Calculations on La₂Mg₃Ge₆ [Cmcm] with r2SCAN yield a formation energy from the elements of -0.6 eV atom⁻¹.
With r2SCAN, we obtain for Ni4Cu3Zn2 [C2/m] a formation energy from the elements of -0.1 eV atom⁻¹.